DFT results

adsorbate-free Al(111) surface, ordered monolayer of the alcohol C4H10O (R-OH → RO* + ½ H2, R = butyl) / BEEF-vdW on rev-vdW-DF2 geometries (remark: not checked against measurements; a thicker slab binds a little more weakly; a small difference, which magnifies errors) / differential reaction energy per molecule from 3.63 to 4.15 molecules/nm² (negative = favorable): -0.8 eV / differential reaction energy per molecule from 4.15 to 4.84 molecules/nm² (negative = favorable): -0.8 eV
adsorbate-free Cu(100) surface, ordered monolayer of the amine C6H7N (R-NH2 → RNH2*, R = phenyl) / rev-vdW-DF2 (remark: not checked against measurements; a small difference, which magnifies errors; at one density or more, not every molecule is bonded to the surface) / differential reaction energy per molecule from 3.94 to 4.51 molecules/nm² (negative = favorable): -0.8 eV / differential reaction energy per molecule from 4.51 to 5.26 molecules/nm² (negative = favorable): -0.1 eV